When Pt₂TaS₅Te [Cm, No. 8] is calculated with rVV10, the formation energy from the elements is -0.52 eV atom⁻¹.